Formula, Space group, Theory, Formation enthalpy [eV per atom], experimental value
2H-VS2, -, r2SCAN+rVV10, -1.05, -
In8Co, No. 189, r²SCAN, 0.04, -
ZnAu, No. 194, r²SCAN, -0.17, ZnAu (Pm-3m): formation enthalpy = -46.1 kJ/mol (298 K)
Sr5Mn5O13, P4/m, r²SCAN, -2.63, -
Ta2YN4, No. 63, r²SCAN, -1.57, -
Ni2ZrGdAs2, No. 164, r²SCAN, -1.05, -
cubic Sn2K2O3, -, r2SCAN+rVV10, -1.64, -
Ba3ZnB5O14P, No. 31, r²SCAN, -2.83, -
Hf4C2O, No. 12, r²SCAN, -1.41, -
ZnCrP2O7, P-1, HSE06, -2.19, -
langasite-type TaGa3Sr3Si2O14, -, r²SCAN, -2.92, -
ordered Ge0.75Si0.25Te, No. 160, r2SCAN+rVV10, 0.03, -
Li2Ni2H5, P4/mmm, r²SCAN, -0.28, -
In2SbSe, No. 123, r²SCAN, -0.36, -
MoIn8Mg7F40, No. 2, r²SCAN, -3.11, -
Hf6ScN8, No. 225, revTPSS, -1.80, -
CdPt2, No. 227, r2SCAN+rVV10, -0.20, -
B1 CaO, -, r2SCAN0, -3.21, formation enthalpy = -635.09 kJ/mol
GaPSe2S2, No. 16, HSE06+D3, -0.37, -
Sc8CoGd7O16, No. 166, HSE06, -2.80, -
NiCo8, No. 139, r²SCAN, 0.01, -
Ni3Mg, No. 221, r2SCAN+rVV10, -0.01, -
ZnWO4, P2/c, r2SCANh, -2.13, formation enthalpy = -293 kcal/mol (298 K)
HfSr2S4, No. 55, r2SCAN+rVV10, -2.20, -